- sodium bismuth sulfide (NaBiS$_2$) [I4$_1$/amd, tetragonal], uniaxial strain ε = -0.5% along [110]: DFT-PBEsol lattice constant a 5.618 Å, lattice constant c 11.62 Å, density 5.361 g/cm³, mean distance to the nearest neighbour 2.800 Å, shortest distance from S to its first shell of neighbours 2.797 Å, longest distance from S to its first shell of neighbours 3.015 Å